DFT results

| Crystal | Symmetry | Theory | Remark | Formation energy [eV per atom] |
|---|---|---|---|---|
| HfThCl8 | I-4m2 | PBEsol+SOC | doubtful: it includes the strain energy of another functional's geometry | -1.96 |
| Ni2GaAl | P4/mmm | LDA | - | -0.56 |